Simulation summary

1. ScMnGe [P-62m]: PBEsol density of states N(E) averaged over approximately E_F ± 0.4 eV 0.633 states/eV per atom, spin polarization near the Fermi level -24.32 %, maximum spin magnetic moment on a single atom 2.221 μB
2. cubic CrMoV2 [No. 216], +3% biaxial strain in (001), no Poisson relaxation: r2SCAN (remark: without LO-TO splitting) maximum zone-center phonon frequency (no LO-TO splitting) 284 cm⁻¹
3. orthorhombic CuCdLa2 [No. 38]: LDA formation enthalpy -0.12 eV atom⁻¹
4. monoclinic Au2Ge2BiSb [No. 6]: HSE06 (remark: doubtful: it relaxed to a cell whose proportions differ from the given one's by over 8%; without LO-TO splitting) maximum zone-center phonon frequency (no LO-TO splitting) 155 cm⁻¹